Task: estimate the SCAN+rVV10 result for the (100) tetragonal HfTaSi surface [P4/nmm] (5.7 Å film).
Answer: workfunction 4.23 eV

Task: estimate the r2SCAN result for the (101̄0) hexagonal Y₃PdIn₂Al₃ surface [P6̄2m] (6.2 Å film).
Answer: workfunction 3.45 eV

Q: What does PBEsol give for the (112̄0) hexagonal TiTaAlN surface [P6̄m2] (7.5 Å film)?
A: The workfunction is 3.60 eV.

Task: estimate the rVV10 result for a freestanding sheet of trigonal Fe₂Te [P3̄m1] (2 layers).
Answer: workfunction 4.20 eV

Q: What does HSE06 give for the (001) surface of Rh2ZnIn5 [P42/m] (3.6 Å film)?
A: The workfunction is 3.90 eV.

Task: estimate the MS0 result for the (100) tetragonal LaPd₄Sn₂ surface [P4₂/mnm] (4.0 Å film).
Answer: workfunction 4.33 eV

Task: estimate the r2SCAN result for the (001) orthorhombic Zr₂AuC surface [Cmcm] (9.3 Å film).
Answer: workfunction 3.77 eV

Task: estimate the LDA result for the (100) tetragonal YbCu₂Si₂ surface [I4/mmm] (3.9 Å film).
Answer: workfunction 4.22 eV